First-principles data

* trigonal PtIrBaSe6 in No. 149: PBEsol ΔH_f -0.44 eV per atom
* tetragonal ordered AlP0.2Sb0.8 in No. 82, under an applied pressure of 3 GPa: HSE06 calculated energy gap 1.70 eV
* trigonal Ga2In4Te3Se3 in No. 156, biaxially strained by +1.2% in the (0001) plane: rev-vdW-DF2 E_strained − E_unstrained 1.690 meV per atom, mean in-plane stress (negative in compression) 0.803 GPa
* tetragonal AlGaAu2Y in No. 129, biaxially strained by +1.6% in the (001) plane: PBEsol cell volume per atom 19.5 Å3/atom
* Ga3Na3Se4Te2, 2D sheet: PET-MAD-S 1.6 (machine-learned potential) ΔH_f -0.71 eV per atom
* monoclinic GaCuSTe in No. 9: LAK (remark: doubtful: it includes the strain energy of another functional's geometry) ΔH_f -0.55 eV per atom
* Al5N3PAs in R3m: OFR2 (remark: doubtful: it includes the strain energy of another functional's geometry) ΔH_f -0.80 eV per atom
* double perovskite TaAlSr2O6: r2SCAN lowest photon energy hν with α ≥ 10 μm⁻¹ 4.884 eV, reflectivity at 589 nm 12.63 %, refractive index n (λ = 589 nm) 2.103, extinction coefficient k at 589 nm 0.000, refractive index n (λ = 193 nm) 1.604
* rhombohedral Cd2Pb5Se2Te5 in No. 160: MACE-MPA-0 (machine-learned potential) cell volume per atom 31.9 Å3/atom
* Pt3Ti2CuAl6 in Cmmm: PBEsol cell volume per atom 14.5 Å3/atom
* tetragonal HfCo2Si2 in No. 139, +2% uniaxial deformation along [110]: PBEsol+DMFT largest screened d-shell local moment in the paramagnetic phase 0.145 μ_B, highest instantaneous on-site magnetic moment of the d electrons 1.351 μ_B, mass enhancement m*/m 1.266
* Zn6SSeTe4 in P3m1: PBEsol cell volume per atom 25.6 Å3/atom
* orthorhombic VInO4: BLYP calculated minimum direct band gap 2.725 eV
* orthorhombic ordered Cd0.25Zn0.75Se0.25Te0.75 in No. 38: PET-OMat-S (machine-learned potential) lowest q = 0 optical phonon frequency ν_opt (minus sign if imaginary) 26.57 1/cm
* trigonal ordered RbZnP0.5As0.5 in No. 156: PBEsol ΔH_f -0.32 eV per atom
* TaMo3S8 in Imm2, at 3 GPa: r2SCAN+D3(BJ) cell volume per atom 17.1 Å3/atom
* cubic AgNaCs2F6 in No. 225: MS-B86bl cell volume per atom 19.1 Å3/atom
* monoclinic C10H6B2F4N4 in No. 12: HISS calculated minimum direct band gap 5.474 eV
* Ge7Si5 in Pm: HSE06 calculated energy gap 1.00 eV
* orthorhombic Ti3Ta2ZrGe2Si in No. 38: PBEsol cell volume per atom 16.3 Å3/atom
* Ga3In2N4Sb in Cm: r2SCAN density of states within about 0.2 eV of the Fermi energy 0.112 states/eV per atom
* trigonal BiIn2Au2 in No. 156: PBEsol calculated energy gap 0.00 eV
* hexagonal GaCuMn4C2 in No. 187: PBEsol+DMFT calculated energy gap 0.00 eV
* cubic TaSn2InO6 in No. 225: HSE06 (remark: doubtful) extinction coefficient k at 589 nm 0.000
* monoclinic Cd2SrK2Te4 in No. 12, biaxially strained by -0.8% in the (010) plane: PET-OMat-S (machine-learned potential) cell volume per atom 37.3 Å3/atom
* 1T-TiSe2 in No. 164, pressure: 4 GPa, input cell: octahedrally coordinated 1T: LDA density of states within about 0.2 eV of the Fermi energy 0.337 states/eV per atom, avg. Fermi velocity v_F 4.180 10⁵ m/s
* monoclinic SnSeTe in No. 12, biaxially strained by -0.5% in the (100) plane: OFR2 (remark: doubtful: the average over energy may be far from the value at the Fermi level itself, and can even change the other way) density of states within about 0.2 eV of the Fermi energy 0.409 states/eV per atom
* Co2RuNi2Al5 in P4mm: r2SCAN density of states within about 0.2 eV of the Fermi energy 0.366 states/eV per atom, spin polarization near the Fermi level 24.00 %, maximum site-projected spin moment 0.658 μ_B
* V11Co in Immm, +2.4% uniaxial strain along [001], other dimensions held: r2SCAN calculated energy gap 0.00 eV
* C20F18 in C2: r2SCAN+D4 cell volume per atom 11.2 Å3/atom
* monoclinic Zr2LaKO6 in No. 12: r2SCAN cell volume per atom 19.0 Å3/atom
* hexagonal InZnY in No. 189: PET-MAD-S 1.6 (machine-learned potential) (remark: without LO-TO splitting) highest Γ-point phonon frequency 192 1/cm